When Sc8SnS4 [I4/m] is calculated with DFT-r2SCAN, the average QTAIM charge of Sc is 1.19 e, the average QTAIM charge of Sn is -2.11 e and the average QTAIM charge of S is -1.85 e. We ran r2SCAN+rVV10 on orthorhombic ordered KTe0.5Se0.5 [No. 62] and found that its cell volume per atom is 34 Å³ per atom. We ran DFT-r2SCAN on tetragonal ordered Mg0.5Zn0.5Au [No. 123] and found that its absorption cross section per particle volume (C_abs/V) for a small sphere immersed in water, 400 to 700 nm is 8.7 μm²/μm³ and its absorption cross section per particle volume (C_abs/V) for a small sphere immersed in water, 700 to 1350 nm is 2.9 μm²/μm³. We ran r2SCAN+rVV10 on MnCrTe3 [R-3] and found that its single-crystal elastic constant C15 is -2.0 GPa. We ran r2SCAN+U on triclinic TaMnCa2O6 [No. 2] and found that its mean atoms-in-molecules (AIM) basin volume for Ca is 11.4 Å^3, its mean atoms-in-molecules (AIM) basin volume for Mn is 7.9 Å^3, its mean atoms-in-molecules (AIM) basin volume for Ta is 8.8 Å^3 and its mean atoms-in-molecules (AIM) basin volume for O is 12.9 Å^3. When triclinic CuAsO2 [No. 2] is calculated with r2SCAN+rVV10, the magnitude of the As quadrupole coupling constant is 195 MHz and the highest As NQR frequency is 104 MHz. We ran r2SCAN+U on rhombohedral SnNi2BiO6 [No. 146] and found that its principal component of the electric field gradient at the bismuth site is 13.3 ×10²¹ V/m², its quadrupole asymmetry parameter for bismuth is 0.00, its magnitude of the Bi quadrupole coupling constant is 136 MHz, its highest Bi NQR frequency is 22.7 MHz, its principal component of the electric field gradient at the tin site is 4.41 ×10²¹ V/m² and its quadrupole asymmetry parameter for tin is 0.00. We ran DFT-HSE06 on C4H4CdCl2N6 [C2/c] and found that its computed VBM–CBM gap is 5.5 eV. We ran DFT-HSE06 on trigonal SnPmSbO6 [No. 163] (remark: 4f levels left out) and found that its computed VBM–CBM gap is 5.0 eV. We ran r2SCAN+rVV10 on C14H13N3O3 [Cc] and found that its effective electron mass at 28° to the ab-plane normal is 2.9 m_e, its electron m* at 7° relative to [10−1] is 10 m_e and its b-axis electron effective mass is 20 m_e. When hexagonal Al3Ti3Hf [No. 176] is calculated with DFT-r2SCAN, the interband part of Im ε(ω) at a photon energy of 3 eV is 18 and the interband part of Im ε(ω) at a photon energy of 5 eV is 6.9. When orthorhombic In2Mg3Sc3 [No. 47] is calculated with DFT-r2SCAN, the mean atoms-in-molecules (AIM) basin volume for Sc is 15.6 Å^3, the mean atoms-in-molecules (AIM) basin volume for Mg is 14.5 Å^3 and the mean atoms-in-molecules (AIM) basin volume for In is 43.9 Å^3. We ran r2SCAN+rVV10 shifted to the HSE06 gap on C14H11BrN2O4 [P-1] and found that its computed offset of the absorption onset above the band gap is 0.02 eV, its E_onset (direct absorption, α = 10/μm) is 2.65 eV, its absorption coefficient at 589 nm from direct transitions is 0.00 per μm and its ideal PCE at 0.5 μm absorber thickness (direct transitions only) is 9.4 %. When Ca2Rh4CuSb3 [P-4m2] is calculated with DFT-r2SCAN, the absorption cross section per particle volume (C_abs/V) for a small sphere immersed in water, 400 to 700 nm is 23 μm²/μm³ and the absorption cross section per particle volume (C_abs/V) for a small sphere immersed in water, 700 to 1350 nm is 6.1 μm²/μm³. When tetragonal ordered Hf3In0.25Al0.75 [No. 123] is calculated with DFT-r2SCAN, the formation energy is -0.2 eV per atom. We ran DFT-r2SCAN on tetragonal TaTi2ScC4 [No. 139] and found that its mean atoms-in-molecules (AIM) basin volume for Sc is 8.3 Å^3, its mean atoms-in-molecules (AIM) basin volume for Ti is 8.2 Å^3, its mean atoms-in-molecules (AIM) basin volume for Ta is 10.7 Å^3 and its mean atoms-in-molecules (AIM) basin volume for C is 13.0 Å^3. When C30H38N6O4 [P-1] is calculated with r2SCAN+rVV10, the electron effective mass is 17.00 m_e. When orthorhombic AlSrRbF6 [No. 74] is calculated with r2SCAN shifted to the HSE06 gap, the E_onset (direct absorption, α = 1/μm) is 9.08 eV, the computed offset of the absorption onset above the band gap is 0.16 eV, the E_onset (direct absorption, α = 10/μm) is 10.00 eV, the absorption coefficient at 589 nm from direct transitions is 0.00 per μm and the ideal PCE at 0.5 μm absorber thickness (direct transitions only) is 0.0 %. When cubic VLiK2Cl6 [No. 225] is calculated with r2SCAN+U, the electron DOS mass m_de is 6.5 m_e, the CB effective density of states at 300 K is 4.2e+20 per cm³, the energy separation to the next conduction band of the same spin is 1.19 eV, the hole effective mass m_h* is 8.7 m_e, the density of states effective mass of holes is 10 m_e and the effective density of states for holes at T = 300 K is 8.5e+20 per cm³. We ran r2SCAN+U on monoclinic Mn2Na3SbO6 [No. 12] and found that its mean atoms-in-molecules (AIM) basin volume for Na is 7.9 Å^3, its mean atoms-in-molecules (AIM) basin volume for Mn is 10.2 Å^3, its mean atoms-in-molecules (AIM) basin volume for Sb is 9.1 Å^3 and its mean atoms-in-molecules (AIM) basin volume for O is 14.5 Å^3. When monoclinic Ta2TiO6 [No. 12] is calculated with r2SCAN+U, the maximum sphere-projected spin moment is 0.66 Bohr magnetons. We ran r2SCAN+rVV10 on Pb3O(BO3)F [Pbcm] and found that its formation energy is -1.9 eV per atom. We ran DFT-r2SCAN on monoclinic Al3Au8Ca3 [No. 12] and found that its absorption cross section per particle volume (C_abs/V) for a small sphere immersed in water, 400 to 700 nm is 24 μm²/μm³ and its absorption cross section per particle volume (C_abs/V) for a small sphere immersed in water, 700 to 1350 nm is 3.9 μm²/μm³. We ran DFT-r2SCAN on tetragonal Al2IrFe [No. 123] and found that its absolute value of the spin moment μ_S at the Fe site (SOC included) is 2.12 Bohr magnetons. When rhombohedral Rh7Sr3P2 [No. 166] is calculated with DFT-r2SCAN, the bandwidth of hyperbolic dispersion is 0.00 eV and the mean ε2 over 800–2500 nm (interband only, no Drude term) is 38. When triclinic C8H7O9Tb [No. 2] is calculated with r2SCAN+rVV10, the single-crystal elastic constant C24 is 2.1 GPa, the single-crystal elastic constant C25 is 2.5 GPa, the single-crystal elastic constant C26 is -19.5 GPa, the single-crystal elastic constant C34 is 3.5 GPa, the single-crystal elastic constant C35 is -0.4 GPa and the single-crystal elastic constant C36 is -3.7 GPa. We ran DFT-r2SCAN on hexagonal Sn2Zr6Si [No. 189] and found that its shear modulus is 66.7 GPa, its Young's modulus of elasticity is 168 GPa, its transverse contraction ratio is 0.26, its theoretical density is 6.84 g/cm^3, its bulk modulus B is 117 GPa and its universal elastic anisotropy index is 0.17. When triclinic C5H7N11O6 [No. 2] is calculated with DFT-HSE06, the computed min. direct gap is 2.97 eV and the computed band gap with SOC is 2.94 eV. We ran r2SCAN+rVV10 on tetragonal Bi2InCa [No. 123] and found that its resistivity × MFP, worst axis is 18.9 ×10⁻¹⁶ Ω m². When trigonal IrMgBiO6 [No. 163] is calculated with DFT-r2SCAN, the m_n* parallel to the (001) plane is 0.73 m_e and the electron effective mass along the c axis is 33 m_e. When hexagonal InHf4C2S [No. 187] is calculated with DFT-r2SCAN, the free-carrier plasma energy without interband screening is 3.19 eV, the lowest principal unscreened plasma frequency is 1.92 eV, the lowest plasmon energy is 20.02 eV, the percentage of solar radiation absorbed by an opaque slab is 48 %, the visible light transmittance of a 10 nm film is 30 % and the bandwidth of hyperbolic dispersion is 0.00 eV. We ran DFT-r2SCAN on Ni2S [C2/c] and found that its computed VBM–CBM gap is 0.0 eV.